LaFeO$_{3}$ (space group R$\bar{3}$c), spins up-down-up-down by hybrid DFT (HSE06) => net magnetization 0.00 Bohr magnetons per atom [lab value: LaFeO3 (orthorhombic perovskite, Pnma): saturation moment per atom 0.0088 μB (single crystal, in a saturating field, weak ferromagnetic moment of canted antiferromagnet, bulk)]
HfTi$_{3}$Si$_{2}$C$_{6}$ (space group P3m1) by rMS-RPBEl => calculated direct band gap 1.007 eV
RuIr$_{3}$O$_{8}$ (space group Immm), -3% biaxial strain in the (100) plane by PET-MAD-S 1.6 (machine-learned potential) => strain-induced change in total energy 27.89 meV atom⁻¹, average in-plane stress (tensile positive) -15.08 GPa
Cu$_{3}$AsTe$_{4}$ (space group Pmn2$_{1}$), +1.5% biaxial strain in the (001) plane by DFT (r2SCAN) => volume 27.0 Å³ per atom
K$_{2}$Ti$_{4}$O$_{9}$ (space group C2/m) by DFT-PBEsol (remark: doubtful) => hole effective mass (harmonic mean over directions) 4.725 m₀
Sc4SSeTe4 (space group Cm) by DFT (LDA) (remark: doubtful: it includes the strain energy of another functional's geometry) => formation energy from the elements -1.44 eV/atom
Cs$_{2}$InI$_{5}$ (space group P4/mmm) by PET-OMat-S (machine-learned potential) => formation energy from the elements -1.17 eV/atom
Ta7In (space group Cmmm), at 6 GPa by PET-OMat-S (machine-learned potential) => volume 18.1 Å³ per atom